First-principles data

| Compound | Space group | Functional | Volume [Å³/atom] |
|---|---|---|---|
| Cu3SBr | Fmm2 | DFT-r2SCAN | 16.9 |